Computed values

FeNi₂Pt in P4/mmm
functional: r²SCAN
bulk modulus B_0: 220 GPa

LaY3Cr4O12 in Pm
functional: r²SCAN+U
bulk modulus B_0: 201 GPa

Ti₆AlP₂ in P6̄2m
functional: r²SCAN
bulk modulus B_0: 144 GPa

titanium tribromide (TiBr₃) in P1̄
functional: r²SCAN+U+rVV10
bulk modulus B_0: 17 GPa

RuP₃ in P1̄
functional: r²SCAN
bulk modulus B_0: 170 GPa

Na2Te4O9 in P-1
functional: r²SCAN
bulk modulus B_0: 31 GPa

SrMgGa2Al2 in P-3m1
functional: r²SCAN
bulk modulus B_0: 49 GPa

MgPd2Si in Cmcm
functional: r²SCAN
bulk modulus B_0: 120 GPa

CuAl₅Te₈ in P4̄2m
functional: r²SCAN+rVV10
bulk modulus B_0: 39 GPa

Ba₃Sr₂Pd₂ in C2/m
functional: r²SCAN
bulk modulus B_0: 15 GPa

Rh₅Ir in C2/m
functional: r²SCAN
bulk modulus B_0: 299 GPa

olivine-type sodium tetrachlorozincate
functional: r²SCAN
bulk modulus B_0: 19 GPa

FeTiAsO₆ in P3̄1c
functional: r²SCAN+U
bulk modulus B_0: 201 GPa

platinum ditelluride (PtTe₂) in P6₃mc
functional: r²SCAN+rVV10
bulk modulus B_0: 48 GPa

La₄Sb₃Te in I4/mmm
functional: r²SCAN+rVV10
bulk modulus B_0: 59 GPa

FePd₆Bi in Fm3̄m
functional: r²SCAN
bulk modulus B_0: 163 GPa

Ca₄As₂Te in Fd3̄m
functional: r²SCAN+rVV10
bulk modulus B_0: 36 GPa

Ba₂(TeO₂)(TeO₃) in Pm
functional: r²SCAN
bulk modulus B_0: 45 GPa

RbLaSe₂ in R3̄m
functional: r²SCAN+rVV10
bulk modulus B_0: 36 GPa

Ba₄CaCu₂Fe₄F₂₈ in C2
functional: r²SCAN+U
bulk modulus B_0: 44 GPa

Ba₆PdCu in P3̄1c
functional: r²SCAN
bulk modulus B_0: 12 GPa

RhPS in P2₁3
functional: r²SCAN
bulk modulus B_0: 173 GPa

BaPt₄Sn₁₂ in Im3̄
functional: r²SCAN
bulk modulus B_0: 83 GPa

NbPd₂ in Immm
functional: r²SCAN
bulk modulus B_0: 211 GPa

Sr₃Cu₄Al₂ in C2/m
functional: r²SCAN
bulk modulus B_0: 43 GPa

InSbS in Cm
functional: r²SCAN+rVV10
bulk modulus B_0: 35 GPa

La₂Pd₆Al in P3̄m1
functional: r²SCAN
bulk modulus B_0: 116 GPa

InCr(BF₄)F₂ in P1
functional: r²SCAN+U
bulk modulus B_0: 15 GPa

Sc₂NiSi in P2₁/m
functional: r²SCAN
bulk modulus B_0: 101 GPa

Bi₂InTe₄ in R3̄m
functional: r²SCAN+rVV10
bulk modulus B_0: 33 GPa

CuAgIn in Ima2
functional: r²SCAN
bulk modulus B_0: 93 GPa

Ba₂CaTeO₆ in Fm3̄m
functional: r²SCAN
bulk modulus B_0: 118 GPa